Formula, Symmetry, Case, Functional, Remark, Result
amorphous GaZnO_x (Ga/Zn = 1/1), -, "Ga atom (bonded to 4 O; 3.17 Å from the defect) at interstitial H (charge +1; as a hydroxyl; nearest metals Ga at 2.4 Å, Zn at 2.6 Å, Zn at 2.9 Å, Ga at 3.2 Å and Zn at 3.2 Å)", r2SCAN, such values missed their lab check; a learned potential made the glass; includes a lasting rearrangement of the glass, gallium-71 quadrupolar coupling C_Q -14.7 MHz; EFG asymmetry parameter η 0.70
CN4Si2, #41, Bi_{C} defect, DD-RSH-CAM, this charge state isn't settled, "r_min(Bi–N), charge state q = -2 2.03 Å; bismuth displacement from the lattice site in the -2 charge state 1.31 Å; r_min(Bi–N), charge state q = -3 2.01 Å; bismuth displacement from the lattice site in the -3 charge state 1.04 Å"
H3O⁺-assisted hydrolysis of SiF3–OSi(OH)3 (a cluster mimicking SiO2) at the Si–O bond in water, -, "1 M etchant, 4 more waters treated explicitly, associative channel", ωB97M-V/SMD//B3LYP-D4, "this method missed its lab check; probably too high, as the hydronium must stay beside the bond", "ΔG_TS4 relative to the sum of the isolated reactants (Si-O scission, T = 25 °C) 48.1 kJ mol⁻¹; ΔG(separated reactants → product complex) at 25 °C 36.0 kJ mol⁻¹"
InP, #186, "WZ, (0001)[2-1-10] shear loading, other σ_ij = 0", HSE06 on r2SCAN geometries, the same calculation in r2SCAN missed its lab check, ideal shear strength τ_max (estimated at the strain where the r2SCAN stress peaks) 6.07 GPa
fluorite CeO2, -, P_{i} defect, r2SCAN with HSE06 band edges, a lower state may be missing; r2SCAN misplaces the host's 4f levels; an unsure finite-size correction; the host's gap may be too narrow, (+5/+1) CTL above the VBM 2.74 eV; (+5/+1) CTL below the CBM 0.89 eV
amorphous InGaO_x (In/Ga = 1/5), -, "Ga atom (with a share of the trapped electrons; neighbours O at 1.90, 1.91 and 1.95 Å; nearest metal Ga at 2.50 Å; 1.36 Å from the defect) at an O vacancy (charge 0; the missing O was bonded to 3 Ga; nearest metals Ga at 1.4 Å, Ga at 1.8 Å, Ga at 2.2 Å, Ga at 3.4 Å and Ga at 3.4 Å)", r2SCAN, not checked against measurements; a learned potential made the glass; with the core hole its sign may differ, "Ga 1s binding energy shift in the initial-state approximation, relative to the Ga mean in the pristine film -0.03 eV; initial-state gallium 1s core-electron binding energy minus that of the same atom without the defect 0.04 eV"
zinc-blende GaP, F-43m, "O on P's site, charge 0, C3v symmetry, local vibrational mode: the only one, 2-fold degenerate", r2SCAN, may lie within the host's longitudinal optical band, "mode frequency (harmonic) 409 cm-1; harmonic vibrational frequency (64-site supercell, single k-point) 406 cm-1"
amorphous InGaZnO_x (In/Ga/Zn molar ratio 1/4/1), -, "O atom (bonded to 1 In and 2 Ga at 1.84 to 2.19 Å), defect-free, melt-quenched sample 4", r2SCAN, such values missed their lab check; a learned potential made the glass, oxygen-17 quadrupolar coupling C_Q 4.80 MHz; EFG asymmetry parameter η 0.26